Within HISS, an O vacancy with added 2 F near the interface of orthorhombic Hf0.5Zr0.5O2(100) on amorphous SiO2 (at a depth of 0.3 Å in orthorhombic Hf0.5Zr0.5O2, measured from interface 1) (remark: one site in one model; shallow levels aren't counted; the defect moves or rebonds away from this site) is found to have a stable charge with the Fermi level at the VBM of orthorhombic Hf0.5Zr0.5O2 of 2 e and a stable charge with the Fermi level at the CBM of orthorhombic Hf0.5Zr0.5O2 of 0.00 e.

Within ωB97M-V//ωB97X-D3(BJ), gaseous TiHF2 (name: difluorohydridotitanium) (remark: not checked against measurements) is found to have a vertical ionization energy of 9.46 eV, an adiabatic ionization energy of 9.05 eV, a vertical electron affinity of 0.85 eV, an adiabatic electron affinity of 1.14 eV and an anion vertical detachment energy of 1.41 eV.

Within transition-state theory on RPBE//r2SCAN+rVV10, the etch step (*O)(*Si)(*SiH)SiH + HCl(g) → (*O)(*SiH)SiHCl + *SiH (HCl breaking the Si-Si back bond; O inserted in one of its back bonds) on (100) silicon with a 2×1 dimer reconstruction and every dimer atom singly H-terminated (cell area 1.18 nm²) (remark: r2SCAN+rVV10 missed its lab check on barriers) is found to have a log10 of the rate of crossing the barrier in s⁻¹ (from the gas at 1 Torr, per free site, 25 °C) of -26.2, a log10 of the rate of crossing the barrier in s⁻¹ (from the gas at 1 Torr, per free site, 250 °C) of -13.7 and a log10 of the rate of crossing the barrier in s⁻¹ (from the gas at 1 Torr, per free site, 600 °C) of -7.0.

the IrAl(110) slab with one H atom substituted at the Al site 4.4 Å below its Al/Ir-terminated surface (H sits at the side of the vacancy, whose formation is included) was studied in BEEF-vdW on rescaled rev-vdW-DF2 geometries (remark: the same calculation in rev-vdW-DF2 missed its lab check on pure metals), where its substitution energy (H taken from gaseous ½ H2, Al returned to solid Al) equals 2.91 eV.

C incorporated on the O sublattice neighboring a vacancy on the O sublattice in monoclinic hafnium(IV) oxide in P21/c, No. 14 (lowest-energy configuration for each charge state) was studied in DD-r2SCAN (remark: the supercell may bias an open shell's anisotropy; not checked against measurements), where its slope of the formation energy with tensile biaxial strain in the (001) plane (charge -1, Fermi level at the valence band top) equals -70 meV/% and its slope of the formation energy with tensile strain under uniaxial stress along [100] (charge -1, Fermi level at the valence band top) equals -86 meV/%.

Zr incorporated on the Si sublattice in 3C-carborundum (neutral point defects, number density 1·10²⁰ cm⁻³) was studied in HSE06 (partly with r2SCAN force constants) + T-matrix and Boltzmann transport (remark: the same calculation in r2SCAN missed its lab check; may not be converged in the phonon mesh; from a small supercell, whose images affect the defect strongly), where its lattice thermal conductivity at 300 K (with only the defect's mass change) equals 243 W/(m K) and its lattice thermal conductivity at 300 K (with only the defect's force-constant change) equals 285 W/(m K).

the reaction CHCHCHCHCHO* + O* → CHCHCHCHCO* + OH* on Rh(111) was studied in r2SCAN+rVV10//rev-vdW-DF2 (remark: the same calculation in rev-vdW-DF2 missed its lab check; a lower path, on which other bonds change too, may exist; the slab's lower magnetic state isn't used), where its activation barrier from the separately adsorbed reactants equals 1.80 eV.

polar orthorhombic (Pca21) ZrO2 with Y on 12.5% of the cation sites and compensating vacancies on 3.12% of the O sites ((111) film at 0% biaxial strain, one quasi-random Zr28Y4O62 cell) was studied in r2SCAN+rVV10 (remark: a more distorted form of the stress-free polar phase is lower), where its volume per cation site equals 34.78 Å³, its mean polar displacement of the anions from their fluorite sites equals 0.241 Å and its mean in-plane stress (positive if tensile) equals 0.6 GPa.

Ba incorporated on the Si sublattice in α-trisilicon tetranitride (Wyckoff 6c, CN = 4 (N), d_avg = 1.74 Å) was studied in r2SCAN with HSE06 band edges (remark: a further charge may be stable), where its highest stable charge equals 0.00 e and its lowest stable charge equals -2 e.

N segregated to the coincidence interface between Ru(0001) and O-terminated alpha-quartz SiO2(0001) (lowest-energy site, one solute atom per 0.82 nm², 13:4 surface unit cell match, twist angle 13.9°, SiO2 strain -0.9% and -0.9%) was studied in DFT (r2SCAN) (remark: an idealized interface, with no sites tried inside the SiO2), where its shortest N-Ru distance from the solute equals 1.90 Å, its shortest N-O distance from the solute equals 2.59 Å, its Bader charge of the N solute equals -0.83 e and its Voronoi volume of the N solute equals 13.2 Å³.

interstitial O in amorphous InGaZnO4 of low density (4.75 g/cm³) (at a site where it rests at charge 0 as a peroxide ion, with O bonded to Zn at 1.96 Å, Ga at 2.13 Å, and O bonded to Zn at 2.02 Å, In at 2.16 Å) was studied in hybrid DFT (HSE06) (remark: a learned potential made the glass; not checked against measurements, and a related check on crystals missed; the RPA puts such levels lower in energy; one site in one model), where its transition level below conduction band (0/-2) equals 0.96 eV.

Within RPBE ΔSCF on r2SCAN+rVV10 geometries, an N atom (in C4H12N2Sn; bonded to 2 C and Sn) of reacted Sn(NMe2)4 (split into C4H12N2Sn (on W) and 2 × C2H6N (on W)) on uncovered (110) face of tungsten (surface coverage 0.88 nm⁻²) (remark: not checked against measurements; other products may be lower; the hole is probably overscreened in this small cell; a charge-transfer final state, so the main line may lie higher) is found to have a core-level N 1s binding-energy shift (relative to N bonded to 2 C and Sn in gaseous Sn(NMe2)4, after adding the adsorbate-free surface's work function) of -0.71 eV.

Within ωB97M-V//ωB97X-D3(BJ), the gas-phase dissociative ionization e⁻ + InMe(AsH3) → InMe + AsH3⁺ + 2 e⁻ (remark: not checked against measurements) is found to have a thermochemical threshold energy at 0 K of 9.82 eV.

the aqueous conversion of [Ge(C2H2O3)(OH)2(H2O)] (trigonal bipyramidal, singlet, ligand bound by 1 alcohol O and 1 carboxyl O) to [Ge(C2H3O3)(OH)3] (tetrahedral, singlet, ligand bound by 1 alcohol O, protonated at carboxyl O) (balanced by liquid water; ligand, in any protonation state: glycolate) was studied in PBE0-D3(BJ)/SMD//B3LYP-D4 with no outer waters (remark: not checked against measurements), where its standard Gibbs energy change at 25 °C equals 7.7 kJ/mol.

the short-circuited TiN(111)/Pca2_1-ZrO2(001)/TiN(111) heterostructure with each electrode terminated by its Ti plane (6 cation monolayers, rocksalt TiN epitaxially strained to the ferroelectric, atomically sharp interfaces, monodomain, P referenced to the Fm-3m fluorite phase) was studied in r2SCAN+rVV10 (remark: not checked against measurements; the film is so thin that its interfaces distort its middle), where its out-of-plane electric field in the film (negative if it opposes the polarization) equals -2.4 MV/cm.

the aqueous cleavage of the Nb-N bond of NbO(OH)2-NHNbO(OH)2 (a cluster model of the oxidised surface of a nitride of Nb) by H2O2 (keeping its O-O bond) (3 further explicit waters, etchant at 1 mol/L, a path on which the metal first binds the new group) was studied in ωB97M-V/C-PCM//B3LYP-D4 (remark: this method missed its lab check; the change with temperature is unreliable; rough, as its top isn't a saddle; the metal has fewer neighbors than in many solids, so may react far more easily than its film; the metal may hold too few waters; ωB97M-V's barriers on metals are below measured ones; forms with a further bridge, which can be much lower, were left out), where its log10 of the Eyring rate per bond in s⁻¹ (80 °C, 1 mol/L of etchant) equals 6.9.

H_i close to the Si(001)–Si4O5N2 boundary (interface 2, 0.5 Å deep in Si, 1 bonded N neighbours when charged +1, 1 bonded Si when charged -1) was studied in hybrid DFT (HSE06) (remark: one site in one model; its depth differs with its charge), where its net spin moment (charge state +1) equals 0.00 μB, its length of the H atom's shortest bond, to N (charge state +1) equals 1.028 Å and its intrinsic atomic orbital (IAO) charge of the H atom (charge state +1) equals 0.34 e.

Within ωB97M-V//ωB97X-D3(BJ), gaseous BiI (name: bismuth monoiodide) (remark: not checked against measurements; a ground state's spin is unsure; probably a little low, as the bonds to iodine come out too short) is found to have an anion vertical detachment energy of 1.82 eV.

a shorted capacitor of tetragonal (P4mm) PbTiO3 (001) between Pt(001) electrodes (13 cation planes thick, ending in PbO, fcc Pt strained to fit the film, abrupt single-domain model, planes counted from the interface that the polarization points away from) was studied in r2SCAN+rVV10 (remark: not checked against measurements), where its mean cation Bader charge in cation plane 13 equals 1.17 e.

La- and F-doped o-ZrO2 (Pca2₁), La on 6.25% of cation sites and F on 3.12% of anion sites (no applied stress, random alloy modelled by one Zr30La2O62F2 SQS, single-domain, axis convention: 1 the longest axis, 3 parallel to P on the fluorite-referenced branch) was studied in DFT (LDA) (remark: not checked against measurements), where its elastic constant C44 equals 81 GPa, its elastic constant C55 equals 81 GPa and its elastic constant C66 equals 115 GPa.

The reaction C2H5O* → C2H4 + O* + H* at a full inhibitor layer of ethanol (bound by EtOH + OH* → C2H5O* + H2O; 4.5 per nm²) on hydroxylated monoclinic ZrO2(-111), with 4.5 bridging OH per nm² (1.33 nm² cell) was studied in r2SCAN+rVV10 (remark: this method missed its lab check on layers' densities and losses), where its activation barrier equals 1.68 eV, its reaction energy (to the adsorbed products) equals 0.94 eV, its reaction energy (to the separated products) equals 1.34 eV and its desorption energy of the gaseous product equals 0.40 eV.

Within r2SCAN+rVV10, a free-standing Hf0.5Zr0.5O2 slab (parent phase: tetragonal P42/nmc, orientation: (001), cation layers: 6) (indexed on a 3.6 × 3.6 × 5.2 Å cell, Hf and Zr in alternate planes, at +3% biaxial strain, bare, held to its symmetry) (remark: the same calculation in HSE06 missed its lab check; keeps its phase only while its symmetry is held; the k-mesh can miss a band edge) is found to have an ionisation energy (from the bulk band edge, mean of both faces) of 7.78 eV.

dual cation-doped m-ZrO2 (P21/c) with La on 12.5% and Ce on 6.25% of cation sites and charge-compensating vacancies on 3.12% of O sites (zero stress, one Zr26La4Ce2O62 special quasirandom structure (SQS)) was studied in r2SCAN+rVV10, where its mean Bader charge of La equals 2.15 e, its mean Bader charge of Zr equals 2.67 e, its mean Bader charge of Ce equals 2.38 e and its mean Bader charge of O equals -1.33 e.

Se diffusion in the fcc Ag matrix, away from grain boundaries was studied in RPBE (remark: the same calculation in r2SCAN missed its lab check), where its migration barrier of the pair of substitutional Se and a vacancy on Ag sites equals 0.51 eV.